Calculated properties

## O vacancy in the vicinity of the a-Al₂O₃/a-ZrO₂ interface, 3.0 Å from interface 1 in a-Al₂O₃, coordinated by 3 Al
DFT (r2SCAN) results
remark: one site in one model; shallow levels aren't counted; a lower structure may be missing
stable charge with the Fermi level at the VBM of amorphous ZrO2: 2 e
stable charge with the Fermi level at the CBM of amorphous ZrO2: 0.00 e